DFT results

Crystal, Symmetry, Functional, ΔEf [eV/atom]
Ge20H46N2O2Zn2, P-1, rVV10, 0.05